Simulation summary

Y₂CaSe₄ in Imma
functional: WC
calculated direct gap Eg,dir: 1.028 eV